DFT results

Task: estimate the transition-state theory on r2SCAN+rVV10 result for the reaction [C2H3O2]* + HfCp2Cl2 → Cl* + [C2H3O2]Hf(C5H5)2Cl* (HfCp2Cl2 = dichlorobis(cyclopentadienyl)hafnium) at a full inhibitor layer of acetic acid (bound by AcOH → C2H3O2* + ½ H2; 7.4 per nm²), less one molecule per cell, on bare W(110) surface (1.48 nm² supercell, gas pressure 10 Pa) (remark: not checked against measurements; a structure isn't fully relaxed; an upper limit; from a constrained structure, not a true saddle; the final products' energy is unknown; the true top may be higher; with estimated vibrations).
Answer: log10 of the site-normalised net rate (s⁻¹) at 150 °C, parallel reactions not considered -22.0, log10 of the site-normalised net rate (s⁻¹) at 250 °C, parallel reactions not considered -18.1 and log10 of the site-normalised net rate (s⁻¹) at 350 °C, parallel reactions not considered -15.5

Task: estimate the transition-state theory on rev-vdW-DF2//r2SCAN+rVV10 result for the reaction CHO2* + H* → H2 + CO2* at a full inhibitor layer of HCOOH (bound by HCOOH + NH2* → CHO2* + NH3; 4.3 per nm²) on amorphous Si3N4, surface groups: 4.3 NH2/nm² + 4.3 NH/nm² (1.16 nm² supercell) (remark: r2SCAN+rVV10 missed its lab check on layers' densities and losses; its edge-sharing tetrahedra may be unusually reactive; one patch of a glass that a learned potential made; the loss may only thin the layer; the slab has a lower form).
Answer: log10 of the site-normalised net rate (s⁻¹) at 150 °C, parallel reactions not considered -25.6, log10 of the site-normalised net rate (s⁻¹) at 250 °C, parallel reactions not considered -18.1, log10 of the site-normalised net rate (s⁻¹) at 350 °C, parallel reactions not considered -13.0 and log10 of the site-normalised net rate (s⁻¹) at 450 °C, parallel reactions not considered -9.3

Q: What does transition-state theory on optB88-vdW//r2SCAN+rVV10 give for the reaction OH* + CF3COOH → O2CCF3* + H2O on amorphous SiO2 with 4.1 OH/nm² (1.45 nm² supercell, gas pressure 10 Pa) (remark: r2SCAN+rVV10 missed its lab check on sticking probabilities; one patch of a glass that a learned potential made; the slab has a lower form)?
A: The log10 of the site-normalised net rate (s⁻¹) at 150 °C, parallel reactions not considered is -3.1, the log10 of the site-normalised net rate (s⁻¹) at 250 °C, parallel reactions not considered is -2.9, the log10 of the site-normalised net rate (s⁻¹) at 350 °C, parallel reactions not considered is -2.8 and the log10 of the site-normalised net rate (s⁻¹) at 450 °C, parallel reactions not considered is -2.7.

Task: estimate the transition-state theory on r2SCAN+rVV10 result for the reaction O-H* + MoCl5 → O-MoCl4* + HCl at a full inhibitor layer of trimethoxy(propyl)silane (bound by Si(nPr)(OMe)3 + H* → SiC5H13O2* + CH4O; 1.8 per nm²) on O-terminated TiN(111) with 1 ML O on the sites of the next N layer and H on 1/3 of the O atoms (1.62 nm² supercell, gas pressure 10 Pa) (remark: not checked against measurements; each molecule is taken to wait as the bound ion; from a constrained structure, not a true saddle; the adsorbed precursor is ionized, so this holds only at about one per cell; with estimated vibrations).
Answer: log10 of the site-normalised net rate (s⁻¹) at 250 °C, parallel reactions not considered 4.0, log10 of the site-normalised net rate (s⁻¹) at 400 °C, parallel reactions not considered 4.1 and log10 of the site-normalised net rate (s⁻¹) at 550 °C, parallel reactions not considered 4.0

Task: estimate the transition-state theory on optB88-vdW//r2SCAN+rVV10 result for the reaction Hf(OiPr)4 → C12H27HfO4* + H* (by C-H scission; Hf(OiPr)4 = tetraisopropoxohafnium) at a full inhibitor layer of (dimethylamino)trimethylsilane (bound by SiMe3(NMe2) → SiC5H14N* + ½ H2; 1.9 per nm²) on bare Ru(0001) surface (1.57 nm² supercell, gas pressure 10 Pa) (remark: not checked against measurements; an unconfirmed saddle; assumes that the H is carried off; the inhibitors move aside, over an unknown barrier; with estimated vibrations).
Answer: log10 of the site-normalised net rate (s⁻¹) at 150 °C, parallel reactions not considered -0.6, log10 of the site-normalised net rate (s⁻¹) at 250 °C, parallel reactions not considered -1.4 and log10 of the site-normalised net rate (s⁻¹) at 350 °C, parallel reactions not considered -1.9

Q: What does transition-state theory on rev-vdW-DF2//r2SCAN+rVV10 give for the reaction [C6H4N3]* + Mo(CO)6 → [C6H4N3]Mo(CO)5* + CO at a full inhibitor layer of benzotriazole (bound by benzotriazole + OH* → C6H4N3* + H2O; 3.6 per nm²) on amorphous Al2O3 with 7.2 OH per nm² (1.11 nm² cell, gas at 10 Pa) (remark: not checked against measurements; one patch of a glass that a learned potential made; the slab has a lower form; with estimated vibrations)?
A: The log10 of the site-normalised net rate (s⁻¹) at 150 °C, parallel reactions not considered is -17.7, the log10 of the site-normalised net rate (s⁻¹) at 250 °C, parallel reactions not considered is -14.4 and the log10 of the site-normalised net rate (s⁻¹) at 350 °C, parallel reactions not considered is -12.1.

Task: estimate the transition-state theory on optB88-vdW//r2SCAN+rVV10 result for the reaction [C4H9S]* + AlMe3 → Me* + [C4H9S]AlMe2 (AlMe3 = trimethylaluminium) at a full inhibitor layer of butanethiol (bound by BuSH → C4H9S* + ½ H2; 6.1 per nm²) on bare Cu(111) surface (1.48 nm² supercell, gas pressure 10 Pa) (remark: not checked against measurements; a higher saddle may lie on the way; from a constrained structure, not a true saddle; with estimated vibrations).
Answer: log10 of the site-normalised net rate (s⁻¹) at 150 °C, parallel reactions not considered -28.9, log10 of the site-normalised net rate (s⁻¹) at 250 °C, parallel reactions not considered -23.5 and log10 of the site-normalised net rate (s⁻¹) at 350 °C, parallel reactions not considered -19.7

Task: estimate the transition-state theory on r2SCAN+rVV10 result for the reaction HfCl4 → HfCl3* + Cl* on m-HfO2(-111) with surface hydroxyls present as bridging OH (2.3 nm⁻²) and terminal OH (2.3 nm⁻²) (1.31 nm² supercell, gas pressure 10 Pa) (remark: this method missed its lab check on sticking probabilities; a higher saddle may lie on the way; other bonds change too; the product can fall back, so it assumes a further step that takes 1 s).
Answer: log10 of the site-normalised net rate (s⁻¹) at 150 °C, parallel reactions not considered -1.4, log10 of the site-normalised net rate (s⁻¹) at 250 °C, parallel reactions not considered -1.2, log10 of the site-normalised net rate (s⁻¹) at 350 °C, parallel reactions not considered -1.1 and log10 of the site-normalised net rate (s⁻¹) at 450 °C, parallel reactions not considered -1.0

Q: What does transition-state theory on HSE06-D3(BJ)//r2SCAN+rVV10 give for the reaction [C4H10O3P]H* + HfCl4 → [C4H10O3P]HfCl3* + HCl at a full inhibitor layer of butylphosphonic acid (bound by BuPO3H2 + OH* → PC4H10O3* + H2O; 3.4 per nm²), less one molecule per cell, on amorphous TiO2 with 4.1 OH/nm² (1.46 nm² supercell, gas pressure 10 Pa) (remark: not checked against measurements; an unconfirmed saddle; one patch of a glass that a learned potential made; the reference layer relaxed to a lower form; the separated products may be too high; with estimated vibrations)?
A: The log10 of the site-normalised net rate (s⁻¹) at 150 °C, parallel reactions not considered is 4.1, the log10 of the site-normalised net rate (s⁻¹) at 250 °C, parallel reactions not considered is 4.1 and the log10 of the site-normalised net rate (s⁻¹) at 350 °C, parallel reactions not considered is 4.1.

Q: What does transition-state theory on r2SCAN+rVV10 give for the reaction Si-H* + BuPO3H2 → Si-O2P(OH)Bu* + H2 (BuPO3H2 = butylphosphonic acid) on Si(100)-(2×1), with one H on each dimer atom (1.18 nm² cell, gas at 10 Pa) (remark: this method missed its lab check on sticking probabilities)?
A: The log10 of the site-normalised net rate (s⁻¹) at 150 °C, parallel reactions not considered is -4.0, the log10 of the site-normalised net rate (s⁻¹) at 250 °C, parallel reactions not considered is -3.8, the log10 of the site-normalised net rate (s⁻¹) at 350 °C, parallel reactions not considered is -3.6 and the log10 of the site-normalised net rate (s⁻¹) at 450 °C, parallel reactions not considered is -3.5.